DFT results

compound, symmetry, method, remark, formation enthalpy [eV atom⁻¹]
CuBiF4, Cmmm, SevenNet-l3i5 (machine-learned potential), doubtful: it relaxed to a cell whose proportions differ from the given one's by over 8%, -1.89
KNi3Sn3, Pmmn, PBE, -, -0.08